With HSE06, we obtain for ordered Ga$_{0.4}$Al$_{0.6}$P$_{0.2}$Sb$_{0.8}$ [#160] a ΔH$_f$ of -0.3 eV per atom.
With GW (G0W0@HSE06), we obtain for Ca$_2$ZnO$_3$ [#9] a computed minimum direct band gap of 5.008 eV.